First-principles data

mTASK run on AlB2P2As (Imm2), +1% biaxial strain in the (100) plane, other dimensions held finished: calculated band gap = 0.83 eV
LDA run on CrCo2Al (Fm-3m), +2% biaxial strain in the (001) plane, other dimensions held finished: density of states within about 0.2 eV of the Fermi level = 1.110 states/eV per atom, mean Fermi velocity = 1.146 10⁵ m/s, spin polarisation near the Fermi level = 97.65 %, largest spin moment on one atom = 1.415 μB
r2SCAN run on GeC (P-6m2), -3% biaxial strain in the (0001) plane, other dimensions held (remark: without LO-TO splitting) finished: highest zone-center phonon = 951 cm-1
DD-r²SCANH run on wurtzite aluminum antimonide, under biaxial strain of +0.75% in the (0001) plane finished: calculated smallest direct gap = 1.611 eV [experiment: unstrained AlSb (phase not stated): smallest direct gap 2.3 eV (298 K, at zone centre)]